Within ωB97M-V//ωB97X-D3(BJ), gaseous Fe(C6H6)(C4H6) (name: (benzene)(butadiene)iron) (remark: the ion is at best metastable) is found to have a Fe 3d contribution to the orbital occupied by the extra electron at the optimized anion geometry of 92 % and an excess-electron orbital RMS radius (optimised anion) of 1.1 Å.